DFT results

HSE06 gives O_{N}–V_{B} in zinc-blende BN (charge 0, spin 1, about C3v symmetry, nucleus: B with 4 N at 1.56 Å, 2.88 Å from the atom with the most spin, mean of 6 alike) (remark: in a test radical the isotropic part was over 25% off the all-electron value) an a_iso(¹¹B) of -0.96 MHz and a b(¹¹B) (A∥ = a + 2b) of 0.37 MHz.